With PBEsol+U, we obtain for clinopyroxene CoCaSi2O6 a net magnetization of 0.30 Bohr magnetons per atom.
Calculations on Mn4FeNiB4 (C2/m) (on the lattice of W4FeNiB4) with GGA-PBEsol yield a net magnetization of 1.16 Bohr magnetons per atom.
With GGA-PBEsol, we obtain for O3-NaCrO2 (R-3m) (on the lattice of NaGaO2) a net magnetization of 0.75 Bohr magnetons per atom.
With GGA-PBE, we obtain for Ga2Fe3Nb3C2 (P-4m2, tetragonal) a net magnetization of 0.55 Bohr magnetons per atom.
With rev-vdW-DF2, we obtain for CrAsCl (P3m1) (remark: not the ground state) a net magnetization of 1.05 Bohr magnetons per atom.
With PBE+U, we obtain for Mn4KSbO7 (Cmc2_1, orthorhombic) a net magnetization of 0.00 Bohr magnetons per atom.
With LDA, we obtain for Ni3Mn3AsP2 (P-6, hexagonal) a net magnetization of 0.73 Bohr magnetons per atom.
Calculations on a two-dimensional crystal of BiCoSbTe4 with HSEsol yield a net magnetization of 0.14 Bohr magnetons per atom.
Calculations on CrMnCl6 (R3) with rev-vdW-DF2 yield a net magnetization of 0.12 Bohr magnetons per atom.
With GGA-PBE, we obtain for tetragonal CoLa2O4 (I4/mmm, tetragonal) (alternating spin-up and spin-down (101) planes) a net magnetization of 0.00 Bohr magnetons per atom.
With LDA, we obtain for InCuF4 (R-3m, rhombohedral) a net magnetization of 0.02 Bohr magnetons per atom.
With GGA-PBE, we obtain for CrScBC (Pmmn, orthorhombic) a net magnetization of 0.00 Bohr magnetons per atom.